Simulation summary

When La3BiO in R-3m is calculated with r2SCAN+rVV10, the electronic DOS in a window of about ±0.4 eV centered on the Fermi energy is 1.008 states/eV per atom.
When a neutral W antisite on the Ti site in AlWTi2 in #123 (32-atom host supercell) is calculated with DFT-PBEsol, the electronic DOS in a window of about ±0.4 eV centered on the Fermi energy is 0.640 states/eV per atom.
When the neutral C interstitial in Zr4ScSe8 in #166 (26-atom host supercell) is calculated with EV93, the electronic DOS in a window of about ±0.4 eV centered on the Fermi energy is 0.319 states/eV per atom.
We ran r2SCAN+SOC on Ti incorporated on the Ta sublattice (site 1 of 2) in RhTa in #51 (1 in every 12 substituted) and found that its electronic DOS in a window of about ±0.4 eV centered on the Fermi energy is 0.815 states/eV per atom.
We ran DFT-PBEsol on Sn incorporated on the Ta sublattice (next to 4 Ga, 8 Ta and 3 Zr) in Ga2Ta3Zr in #42 (1 in every 18 substituted) and found that its electronic DOS in a window of about ±0.4 eV centered on the Fermi energy is 0.495 states/eV per atom.
We ran r2SCAN+SOC on a neutral Au antisite on the Mg site (site 2 of 2) in AuMg2 in #62 (24-atom host supercell) and found that its electronic DOS in a window of about ±0.4 eV centered on the Fermi energy is 0.314 states/eV per atom.
When WTaS3Se in #8 is calculated with vdW-DF3-opt1, the electronic DOS in a window of about ±0.4 eV centered on the Fermi energy is 0.502 states/eV per atom, the G_Hill is 36.94 GPa, the isotropic Young's modulus in the Voigt–Reuss–Hill (VRH) scheme is 90.74 GPa and the ν_VRH is 0.228.
We ran r2SCAN+rVV10+SOC on Ti4PbZnN2 in #187 and found that its electronic DOS in a window of about ±0.4 eV centered on the Fermi energy is 0.549 states/eV per atom.
We ran DFT (LDA) on ZnCo2ScGe2 in #164 and found that its electronic DOS in a window of about ±0.4 eV centered on the Fermi energy is 0.678 states/eV per atom.
We ran vdW-DF2 on Ag incorporated on the Mo sublattice in A15 trimolybdenum silicide in #223 (1 in every 24 substituted) (remark: doubtful: the average over energy may be far from the value at the Fermi level itself, and can even change the other way) and found that its electronic DOS in a window of about ±0.4 eV centered on the Fermi energy is 0.540 states/eV per atom.
When AuTi10Sb5 in #5 is calculated with DFT-PBEsol, the electronic DOS in a window of about ±0.4 eV centered on the Fermi energy is 0.950 states/eV per atom.
We ran mBEEF on a neutral C antisite on the Si site (site 11 of 11) in Ge4Si11C in #8 (32-atom host supercell) and found that its electronic DOS in a window of about ±0.4 eV centered on the Fermi energy is 0.035 states/eV per atom.
When Ga substituting for As in Y4SbAsSe2 in P2/m (1 in 4) is calculated with DFT (LDA), the electronic DOS in a window of about ±0.4 eV centered on the Fermi energy is 0.334 states/eV per atom.
When a neutral Nb vacancy in NbWCr2 in P4/mmm (32-atom cell) is calculated with r2SCAN+rVV10, the electronic DOS in a window of about ±0.4 eV centered on the Fermi energy is 0.815 states/eV per atom.
When a neutral Ir interstitial in La2Ir3AgGa4 in P-4m2 (30-atom cell) is calculated with DFT-PBEsol, the electronic DOS in a window of about ±0.4 eV centered on the Fermi energy is 0.576 states/eV per atom.
We ran rev-vdW-DF2 on Nb3Ta3B8 in #2 and found that its electronic DOS in a window of about ±0.4 eV centered on the Fermi energy is 0.290 states/eV per atom.
We ran DFT-PBEsol on In incorporated on the Sn sublattice in SnFe3C in #221 (1 in every 8 substituted) (remark: doubtful: the cells may be in different spin or electronic states, so their differences needn't come from the stated change) and found that its electronic DOS in a window of about ±0.4 eV centered on the Fermi energy is 1.093 states/eV per atom.
When β-CuPd is calculated with DFT-r2SCAN (remark: doubtful: the average over energy may be far from the value at the Fermi level itself, and can even change the other way), the electronic DOS in a window of about ±0.4 eV centered on the Fermi energy is 1.009 states/eV per atom.
When the neutral Ca vacancy (site 1 of 2) in Ga4Pt4Ca3 in #121 (33-atom host supercell) is calculated with vdW-DF, the electronic DOS in a window of about ±0.4 eV centered on the Fermi energy is 0.393 states/eV per atom.
We ran DFT-HSE06 on the neutral Al vacancy in Al3Ti4 in #65 (28-atom host supercell) and found that its electronic DOS in a window of about ±0.4 eV centered on the Fermi energy is 0.506 states/eV per atom.
We ran r2SCAN+SOC on P incorporated on the C sublattice (site 3 of 4) in TiHf2C3 in #164 (1 in every 24 substituted) and found that its electronic DOS in a window of about ±0.4 eV centered on the Fermi energy is 0.141 states/eV per atom.
When W incorporated on the Nb sublattice (site 3 of 3) in Nb4Ti2N3 in #8 (1 in every 12 substituted) is calculated with rev-vdW-DF2, the electronic DOS in a window of about ±0.4 eV centered on the Fermi energy is 0.412 states/eV per atom.
We ran r2SCAN+SOC on Sb incorporated on the Ge sublattice (9-fold site) in Y5Ge6 in #65 (1 in every 18 substituted) and found that its electronic DOS in a window of about ±0.4 eV centered on the Fermi energy is 0.412 states/eV per atom.
When GaZn2Ru4Ge in #123 is calculated with HISS, the electronic DOS in a window of about ±0.4 eV centered on the Fermi energy is 0.753 states/eV per atom.
We ran DFT-HSE06 on the neutral In vacancy (next to 1 Ag, 6 In and 5 Ni) in In9AgNi5 in #157 (30-atom host supercell) and found that its electronic DOS in a window of about ±0.4 eV centered on the Fermi energy is 0.267 states/eV per atom.
We ran DFT-HSE06 on LaAuZnAs2 in P3m1 and found that its electronic DOS in a window of about ±0.4 eV centered on the Fermi energy is 0.035 states/eV per atom.
We ran TPSS on Sc8TaSbS4 in Amm2 and found that its electronic DOS in a window of about ±0.4 eV centered on the Fermi energy is 0.750 states/eV per atom.
We ran N12 on CFTS (Cu2FeSnS4) in #111 and found that its electronic DOS in a window of about ±0.4 eV centered on the Fermi energy is 0.402 states/eV per atom, its spin polarization near the Fermi level is -45.84 % and its largest local spin magnetic moment μ_spin is 3.057 Bohr magnetons.
When Cr incorporated on the Mo sublattice (next to 9 Mo, 2 Ta and 3 Ti) in Mo8TaTi3 in #71 (1 in every 24 substituted) is calculated with DFT-HSE06, the electronic DOS in a window of about ±0.4 eV centered on the Fermi energy is 0.580 states/eV per atom.
When ZrTi2SnSe8 in P2 is calculated with r2SCAN+D3(BJ), the electronic DOS in a window of about ±0.4 eV centered on the Fermi energy is 0.195 states/eV per atom and the formation energy referenced to the P2/m phases of ZrSn3Se8 and ZrTi3Se8 is 28.28 meV/atom.
When the neutral Ni vacancy in Ni2Rh5 in #139 (35-atom host supercell) is calculated with r2SCAN+rVV10, the electronic DOS in a window of about ±0.4 eV centered on the Fermi energy is 1.309 states/eV per atom, the spin polarization near the Fermi level is -14.16 %, the M_tot per cell is 13.79 Bohr magnetons and the largest local spin magnetic moment μ_spin is 0.957 Bohr magnetons.
When a neutral Ir antisite on the vanadium site (site 2 of 2) in Pt3Ir3V2 in #187 (24-atom host supercell) is calculated with DFT-PBEsol, the electronic DOS in a window of about ±0.4 eV centered on the Fermi energy is 0.985 states/eV per atom.